1. hexagonal CaRhP (space group P-6m2): PET-OMat-S (machine-learned potential) formation energy -1.00 eV per atom
2. rhombohedral CaSnO3 (space group R-3): r2SCAN meta-GGA (remark: without LO-TO splitting) ω_max(Γ) 624 cm^-1